Computed values

Formula	System	Functional	Remark	Result
amorphous gallium zinc oxide with an atomic Ga:Zn ratio of 5:1	O atom (of a hydroxyl; neighbours Ga at 2.03 Å (which has 4 O), Ga at 2.10 Å (5 O), Zn at 2.36 Å (5 O); H at 0.981 Å; 0.98 Å from the defect) at interstitial H (charge +1; as a hydroxyl; nearest metals Ga at 2.4 Å, Ga at 2.4 Å, Ga at 2.5 Å, Ga at 2.9 Å and Zn at 3.1 Å)	LAK on r²SCAN geometries	such values missed their lab check; a learned potential made the glass	C_Q (e²qQ/h) of ¹⁷O 7.09 MHz; EFG asymmetry parameter η 0.53
bare Rh(111) surface	ordered monolayer of the amine C10H6F17N (R-NH2 → RNH2*, R = 1H,1H,2H,2H-perfluorodecyl), 2.68 molecules/nm², 1 per cell	BEEF-vdW on rev-vdW-DF2 geometries	this kind of calculation missed its lab check; such changes were mostly too negative	ΔΦ -1.32 eV